Within r²SCAN ΔSCF, an In atom (with a share of the trapped electrons; neighbours O at 2.07, 2.28, 2.29 and 2.37 Å; nearest metal Zn at 2.73 Å; 2.83 Å from the defect) at interstitial H (charge -1; as a hydroxyl; nearest metals Zn at 2.4 Å, Ga at 2.4 Å, Ga at 2.5 Å, Ga at 2.6 Å and In at 2.7 Å) in amorphous InGaZnO4 of low density (5.53 g/cm³) (remark: not checked against measurements; a learned potential made the glass; metals trap two of the electrons, and in HSE06 such forms are almost never as stable as charge +1; includes a lasting rearrangement of the glass; without the cell's charged background, about 0.2 eV higher per unit of positive charge) is found to have a core-level In 3d binding-energy shift (relative to its element's mean in the defect-free film) of -0.46 eV.